compound & symmetry & case & method & remark & surface formation energy [J/m^2] \\
\hline
CoFe$_{3}$Ti$_{4}$ & No. 166 & (10$\bar{1}$0) facet & DFT-r2SCAN & - & 2.62 \\
pyrite-type platinum diphosphide & No. 205 & (100) facet & DFT-r2SCAN & - & 1.60 \\
CuIn17Sb6S36 & Pm & (100) surface & DFT-r2SCAN & perhaps lowered by a distortion & 0.29 \\
Zn4SnP2S3 & I-4m2 & (001) surface & DFT-r2SCAN & - & 0.74 \\
YZn12 & I4/mmm & (100) surface & DFT-r2SCAN & - & 1.17 \\
Li2NbO3 & Immm & (103) surface & r2SCAN+rVV10 & - & 1.12 \\
PdY & No. 62 & (410) facet & DFT-r2SCAN & - & 1.12 \\
Al$_{2}$Hf$_{2}$Ir$_{2}$Os$_{4}$SiZr & No. 164 & (11$\bar{2}$0) facet & DFT-r2SCAN & - & 2.49 \\